Simulation summary

gas-phase abstraction reaction of ScBr3 with GeH3 to give ScBr2 and GeH3Br / transition-state theory with Eckart tunneling on ωB97M-V//ωB97X-D3(BJ) (remark: not checked against measurements; in ωB97M-V at 300 °C it's limited by the products' separation, so only an upper bound; a lower saddle may exist; overstated, as the saddle lies below the reactants) / log10 of the reaction probability per collision (100 °C, high-pressure limit): -8.8 / log10 of the reaction probability per collision (200 °C, high-pressure limit): -7.0 / log10 of the reaction probability per collision (300 °C, high-pressure limit): -5.8 / log10 of the reaction probability per collision (400 °C, high-pressure limit): -4.9
the gas-phase silylation GeH4 + SiHCl3 → GeH3SiCl3 + H2 / transition-state theory with Eckart tunneling on ωB97M-V//ωB97X-D3(BJ) (remark: not checked against measurements) / log10 of the reaction probability per collision (100 °C, high-pressure limit): -42.8 / log10 of the reaction probability per collision (200 °C, high-pressure limit): -34.7 / log10 of the reaction probability per collision (300 °C, high-pressure limit): -29.3 / log10 of the reaction probability per collision (400 °C, high-pressure limit): -25.5
the gas-phase oxidative addition Pt(CH2CHCH2)2 + GeH4 → PtH(CH2CHCH2)2(GeH3) / transition-state theory with Eckart tunneling on ωB97M-V//ωB97X-D3(BJ) (remark: this method missed its lab check on rates; may be far slower at low pressure) / log10 of the reaction probability per collision (100 °C, high-pressure limit): -8.5 / log10 of the reaction probability per collision (200 °C, high-pressure limit): -7.5 / log10 of the reaction probability per collision (300 °C, high-pressure limit): -6.8 / log10 of the reaction probability per collision (400 °C, high-pressure limit): -6.3
gas-phase proton-transfer reaction RhH(PF3)4 + HCl → RhCl(PF3)4 + H2 / transition-state theory with Eckart tunneling on ωB97M-V//ωB97X-D3(BJ) (remark: this method missed its lab check on rates) / log10 of the reaction probability per collision (100 °C, high-pressure limit): -25.2 / log10 of the reaction probability per collision (200 °C, high-pressure limit): -20.8 / log10 of the reaction probability per collision (300 °C, high-pressure limit): -17.9 / log10 of the reaction probability per collision (400 °C, high-pressure limit): -15.8
gas-phase ligand exchange Rh(C2H4)2(acac) + Si2H6 → RhH(C2H4)2 + CH3C(O)CHC(CH3)OSiH2SiH3, acac: acetylacetonate / transition-state theory with Eckart tunneling on ωB97M-V//ωB97X-D3(BJ) (remark: not checked against measurements) / log10 of the reaction probability per collision (100 °C, high-pressure limit): -17.3 / log10 of the reaction probability per collision (200 °C, high-pressure limit): -14.8 / log10 of the reaction probability per collision (300 °C, high-pressure limit): -13.2 / log10 of the reaction probability per collision (400 °C, high-pressure limit): -12.0